Simulation summary

At the LDA level, ordered Sc0.5In0.5N (space group C2/m, no. 12) shows a conduction-band effective mass of 0.16 m_e.
At the PBE+D3(BJ) level, ZnSnO2 (space group P4mm, no. 99) (remark: doubtful) shows a conduction-band effective mass of 0.32 m_e.
At the PBE+D3(BJ) level, NaLiB2O4 (space group I-4) (-2.4% uniaxial strain along [110]) shows a conduction-band effective mass of 0.65 m_e.
According to optB88-vdW, SnGeSSe (space group Pmc21, no. 26) ((001) biaxial strain, ε_∥ = +2%, ε_⊥ = 0) has a conduction-band effective mass of 0.31 m_e.